First-principles data

Calculations on an In atom (bonded to 5 O and 1 H; to 6 O without the defect; 2.33 Å from the defect) at an O vacancy holding one H (charge +1; as H on metal; the missing O was bonded to 2 In and 2 Ga; nearest metals Ga at 1.9 Å, In at 2.3 Å, Ga at 2.4 Å, In at 2.5 Å and Ga at 3.4 Å) in a-InGaO (In:Ga = 3:1) with r2SCAN (remark: such values missed their lab check, which had only other elements; a learned potential made the glass; the structure isn't a minimum in HSE06; includes a lasting rearrangement of the glass) yield a quadrupole coupling C_Q of ¹¹⁵In of -299 MHz and a field-gradient asymmetry η of 0.41.